DFT results

According to r2SCAN, orthorhombic VAs (vanadium arsenide) (Cmcm) has a calculated density of 6.39 g/cm3, a formation energy ΔE_cp relative to the most competing phases of -101 meV per atom, an energy of cohesion of 4.43 eV per atom and an electronic density of states at the Fermi level N(E_F) of 0.29 per eV per atom. When VAs (Pnma) is measured, the density is 6.28 g/cm³.

According to r2SCAN, trigonal intermetallic Ag3HgZn (P3m1) has a calculated density of 11.00 g/cm3, a formation energy ΔE_cp relative to the most competing phases of 78 meV per atom, an energy of cohesion of 2.05 eV per atom and an electronic density of states at the Fermi level N(E_F) of 0.28 per eV per atom.

At the r2SCAN level, half-Heusler ZrNiSi shows a calculated density of 6.08 g/cm3, a formation energy ΔE_cp relative to the most competing phases of 60 meV per atom and an energy of cohesion of 5.88 eV per atom.

At the r2SCAN+rVV10 level, orthorhombic BaLa2C6 (barium lanthanum carbide) (Fmmm) shows a calculated density of 4.71 g/cm3, an energy of cohesion of 6.57 eV per atom and an electronic density of states at the Fermi level N(E_F) of 0.263 per eV per atom.